We ran DFT-r2SCAN on ScHfIn$_{2}$ (P4/mmm) and found that its resistivity × MFP, worst axis is 41.1 ×10⁻¹⁶ Ω m².

We ran DFT-r2SCAN on Mg$_{7}$Pd$_{2}$In$_{2}$ (Immm) and found that its λ at the reflectance dip is 670 nm and its reflectance R(λ$_{dip}$) is 61 %.

When Mo$_{3}$Ni$_{2}$Pt$_{4}$ (C2/m) is calculated with DFT-r2SCAN, the shortest Ni–Pt distance is 2.63 Å, the shortest Mo–Pt distance is 2.64 Å and the distance between nearest platinum atoms is 2.69 Å.

We ran r2SCAN+rVV10 on ordered BaSe$_{0.5}$S$_{0.5}$ (Pmmn) and found that its mean Bader charge on barium atoms is 1.45 e, its mean Bader charge on selenium atoms is -1.43 e and its mean Bader charge on sulfur atoms is -1.47 e.